Computed values

PBEsol on r²SCAN geometries gives dissolved Re in V2N in P-31m (rich limits set by the pure elements or spontaneous vacancies, ignoring other compounds) (remark: the same calculation in r2SCAN missed its lab check) an activation energy for V-vacancy-mediated diffusion at equilibrium under V-rich conditions, referenced to the most stable site of 6.04 eV and an equilibrium activation energy Q for diffusion via V vacancies in the N-rich limit, measured from its lowest-energy site of 4.35 eV.

harmonic transition-state theory on rev-vdW-DF2 gives Al(CH3)2Cl* → Al(CH3)2* + Cl* on F-precovered, Al-terminated Al3Ta(110) (15.1 F/nm²) (1.4 nm² of surface per periodic cell) (remark: this method missed its lab check on clean surfaces' barriers; the surface itself rearranges; the layer rearranges into a lower form than its reference; the layer has a lower arrangement that the search missed; counts from the reactant's rearranged layer; the search may have missed a lower arrangement of the layer; may include a further rebuilding of the surface; may be too fast, as any rise to the separated fragments isn't counted) a lg(k_fwd/s⁻¹) at 200 °C of 12.1, a lg(k_fwd/s⁻¹) at 300 °C of 12.2 and a lg(k_fwd/s⁻¹) at 400 °C of 12.3.

optB86b-vdW on r²SCAN geometries gives molybdenum diffusing by the vacancy mechanism in niobium nitride (Nb4N3) in I4/mmm, no. 139 (occupying the Nb lattice site, associated with a missing Nb atom) (remark: not checked against measurements; activation energies built on it missed their lab check) an Em in the (001) plane of 3.45 eV, an upper bound on the migration barrier for three-dimensional diffusion of 4.49 eV and a highest transition-state energy among the impurity hops, referenced to the ground-state impurity–vacancy complex of 3.14 eV.

r²SCAN+rVV10 predicts that a surface O atom (bonded to H and 2 Hf; 0.1 Å below the adsorbate-free surface's top heavy atom) beside reacted hexafluoroacetylacetone (enol) (split into C5HF6O2 (on Hf) and H (on O)) on fluorinated monoclinic HfO2(001), with 7.6 bridging F per nm² (coverage 0.95 per nm²) (remark: one of several forms of this termination; the surface is metastable, as it has a lower form; other products may be lower) has an O–H bond length of 0.96 Å, a shortest O–Hf bond length of 2.03 Å and a maximum bond distance r_max(O–Hf) of 2.16 Å.

r²SCAN+rVV10 gives the etch step CF3I(g) → I and CF3, at the surface (CF3I breaking its C-I bond) on defective monolayer MoS2 (one top-layer V_S per 16 top S sites) (computational cell spanning 1.40 nm² in the surface plane) (remark: charges from the smooth valence density) a Bader charge summed over all atoms from the incoming gas in the adsorbed-product configuration of -0.32 e.

HSE06 on r²SCAN geometries gives an In atom (bonded to 5 O at 2.10 to 2.20 Å) in amorphous form of In2O3 (melt-quench model no. 6, without defects) (remark: such values missed their lab check, which had only other elements; a learned potential made the glass) a ¹¹⁵In nuclear quadrupole coupling constant (C_Q) of -188 MHz.

ωB97X-D3(BJ) predicts that the gas-phase silylation Zr(N(CH3)2)4 + Si2H6 → Zr(N(CH3)2)3(SiH3) + SiH3N(CH3)2 has an entropy of the singlet transition state relative to the separated reactants at 298 K and 1 bar of -224.2 J/(mol K) and a zero-point vibrational energy contribution to the enthalpy of activation from separated reactants along the singlet path of 17.4 kJ mol⁻¹.

r2SCAN gives N on O's site in rutile SnO2 in P42/mnm (net spin 0 μB at charge +5 and 1 μB at charge +4) (remark: it has rearranged away from the named sites; the same atoms are lower as another defect; an unsure charge correction; one charge would lose its carrier to a band; this method missed its lab check) an ε(5+/4+) − Ev of -0.56 eV and an Ec − ε(5+/4+) of 2.34 eV.

B2GP-PLYP-D3(BJ)//ωB97X-D3(BJ) predicts that the gas-phase dissociative electron attachment e⁻ + Zr(OMe)4(NCMe) → Zr(OMe)3(NCMe)⁻ + OCH3 (NCMe: acetonitrile) (remark: not checked against measurements) has a 0 K thermochemical threshold energy of 2.81 eV.

r²SCAN+rVV10 gives the band of the antisymmetric C-H stretch of CH3 bonded to C (the 3rd highest in wavenumber of 3 such; one mode per cell) at the reacting site after the step ZnEt2 → ZnEt* + Et* on clean Rh(111) surface (cell covering 1.0 square nanometres) (remark: the product may have lower forms) a bond length averaged over the stretching bonds of 1.102 Å and a Cartesian interatomic force constant along the bond of 27.1 eV/Å².

r2SCAN gives Ge on Si's site next to P on Si's site in β-Si3N4 in P63/m (net spin 1 μB at charge 0 and 0 μB at charge -1, in a metastable form at charge -1) (remark: one charge is never the lowest (negative U)) a mass-weighted atomic displacement between the relaxed 0 and -1 charge states of 3.21 amu^½ Å and a max. atomic displacement, 0/-1 of 0.56 Å.

r2SCAN gives Y-substituted AlN (P63mc, Al-site dopant fraction 2.78%, dopant concentration 1.3×10²¹ cm⁻³) (neutral dopants in a periodic supercell, undoped r2SCAN lattice parameters, without SOC) (remark: not checked against measurements; other states lie between the host-like edges) a calculated energy gap between the highest occupied and lowest unoccupied bands of the doped cell on the k-point mesh of 4.745 eV.

ωB97M-V/SMD//B3LYP-D4 gives the H2O2 + SiF2(OH)(CH2SiH3) reaction yielding H2O + SiF2(OH)(OCH2SiH3) in water (1 M undissociated species in pure water, implicit solvent only) (remark: checked against only a few measurements) a free-energy change ΔG from reactants to products at 25 °C of -296.0 kJ mol⁻¹ and a ΔrE (electronic) of -311.8 kJ mol⁻¹.

r2SCAN gives oxygen interstitial (O_i) in amorphous In-Ga oxide with In:Ga = 2:1 (at a site where it rests at charge 0 as a peroxide ion, with O bonded to Ga at 2.14 Å, In at 2.24 Å, In at 2.44 Å, and O bonded to Ga at 2.05 Å, In at 2.23 Å, In at 2.40 Å, In at 2.63 Å, Fermi level at the conduction band minimum, against ½O2) (remark: a learned potential made the glass; not checked against measurements, and a related check on crystals missed; a single hole may be bound too weakly; one site in one model; a lower form of another sort isn't counted) an E_f (q = -1) of 0.08 eV.

ωB97M-V/SMD//B3LYP-D4 gives the cleavage of the Al–As bond by HF in water for the Al(OH)2(H2O)-AsH2 cluster model of AlAs (1 M etchant, 3 more waters treated explicitly, direct channel with no intermediate adduct, distinct from the lowest-lying path found) (remark: this method missed its lab check; the metal has fewer neighbors than in many solids, so may react far more easily than its film; the metal may hold too few waters; ωB97M-V's barriers on metals are below measured ones) a largest free energy barrier at 25 °C measured from the reactants or any preceding minimum of 45.8 kJ mol⁻¹.

HSE06 predicts that a pair made of a fluorine interstitial defect and a germanium-for-zirconium substitution in baddeleyite (ZrO2) (charge 0, spin 1/2, about C1 symmetry, nucleus: O with 3 Zr at 2.04 to 2.11 Å, 4.58 Å from the atom with the most spin) (remark: a lower, rearranged state exists) has an a_iso(¹⁷O) of -4.53 MHz, a uniaxial hyperfine constant b of the oxygen-17 nucleus (A∥ = a + 2b) of -3.06 MHz, a ¹⁷O quadrupole coupling constant of -0.83 MHz, an asymmetry parameter of the electric-field-gradient (EFG) tensor of 0.32, a Voronoi spin population of the atom of 0.017 electrons and a s-projected spin magnetization within the atom's PAW sphere of 0.001 electrons.

r²SCAN + T-matrix and Boltzmann transport predicts that a copper-for-magnesium substitution in magnesium oxide (MgO) in Fm-3m, no. 225 (neutral charge state, 1 unpaired electron, defect concentration 1 × 10²⁰ cm⁻³) (remark: this method missed its lab check; leaves out scattering by the defect's spin or reorientation) has a mean inverse phonon lifetime at 2 THz from the defect mass difference alone of 0.28 ns⁻¹, a mean inverse phonon lifetime at 3 THz from the defect mass difference alone of 2.0 ns⁻¹, a mean inverse phonon lifetime at 4 THz from the defect mass difference alone of 12 ns⁻¹, a mean inverse phonon lifetime at 6 THz from the defect mass difference alone of 170 ns⁻¹, a mean inverse phonon lifetime at 8 THz from the defect mass difference alone of 38 ns⁻¹ and a mean inverse phonon lifetime at 12 THz from the defect mass difference alone of 18 ns⁻¹.

r2SCAN gives an O atom (bonded to 3 In and 1 Zn; 3.44 Å from the defect) at interstitial H (charge -1; as H on metal; nearest metals In at 1.9 Å, In at 2.0 Å, In at 2.2 Å, In at 3.0 Å and Zn at 3.3 Å) in In-Zn-O in the amorphous phase (In:Zn at. ratio 2:1) (remark: such values missed their lab check; a learned potential made the glass; usually not the lowest form at this charge; includes a lasting rearrangement of the glass) a ¹⁷O NMR quadrupolar coupling parameter C_Q of 2.84 MHz and an EFG tensor asymmetry of 0.38.

PBEsol ΔSCF on r²SCAN+rVV10 geometries predicts that an N atom (bonded to 2 C and Hf) of adsorbed HfCp(NMe2)3 (with a ligand detached from its metal) on bare (10-10) face of AlN (0.59 nm⁻² coverage) (remark: its lab check passed, but had no case like this; partly dissociated, with a bond stretched by over 18%; at best metastable, as a reacted form is lower) has a N 1s chemical shift referenced to the substrate's own N 1s line of 1.90 eV.

PBEsol on rescaled r²SCAN geometries gives a free-standing 0.43 nm thick (111) film of RhAl intermetallic in Pm-3m, no. 221 (5 atomic planes thick, aluminum outermost on each side) (remark: not checked against measurements) an energy per atom relative to the bulk crystal at 0 K (excess atoms referenced to Al metal) of 0.686 eV/atom and a 0 K surface excess energy per nominal area with a metallic Al reservoir for off-stoichiometric atoms of 1.79 J/m².

PBEsol + transition-state theory with r²SCAN vibrations predicts that tungsten silicide (WSi2) in I4/mmm, no. 139 (0.2 at% Si above stoichiometry) (remark: the same calculation in r2SCAN missed its lab check on diffusion in compounds; may not be converged with the cell's size; a lower path may exist) has an Ea(Si, ⊥ c, 300 °C) for net transport, non-tracer of 3.66 eV, a log10[D_Si (cm² s⁻¹)] for net mass transport, not tracer diffusion, at 100 °C, ⊥ c of -49.2, a log10[D_Si (cm² s⁻¹)] for net mass transport, not tracer diffusion, at 300 °C, ⊥ c of -31.9 and a log10[D_Si (cm² s⁻¹)] for net mass transport, not tracer diffusion, at 400 °C, ⊥ c of -27.2.

PBEsol predicts that perovskite BaTiO3 (stress-free, space group R3m, pseudocubic axes a ≤ b ≤ c) (remark: the same calculation in r2SCAN+rVV10 missed its lab check; the cell is polar, so this may be a frozen ferroelectric's response) has a fractional soft-mode contribution to ε_ion along a of 0.25 and a ratio of the soft-mode dielectric strength to the ionic permittivity along b of 0.25.

r²SCAN+rVV10 gives the band of the C-H stretch of CH3 bonded to N (the 3rd highest in wavenumber of 4 such; 3 modes per cell) at the reacting site after the step Ti(NMe2)4 → Ti(NMe2)3* + NMe2* on clean Ru(0001) surface (cell covering 1.0 square nanometres) (remark: such values missed their lab check in r2SCAN+rVV10; the product may have lower forms) an ω_harm (intensity-weighted mean) of 2856 cm-1, a 0→1 transition wavenumber (Morse oscillator estimate) of 2712 cm-1 and a harmonic frequency with H replaced by D of 2061 cm-1.

r²SCAN+rVV10 predicts that the band of the symmetric C-H stretch of CH3 bonded to Hf (one mode per cell) at the reacting site after the step O-H* + Hf(MeCp)2Me(OMe) → O-Hf(MeCp)2Me* + MeOH on Q³ α-cristobalite SiO2(101) surface (4.9 SiOH nm⁻²) (cell covering 1.6 square nanometres) (remark: such values missed their lab check in r2SCAN+rVV10; the product may have lower forms) has a harmonic frequency of 2972 cm-1, a 0→1 transition wavenumber (Morse oscillator estimate) of 2842 cm-1 and a harmonic frequency with H replaced by D of 2128 cm-1.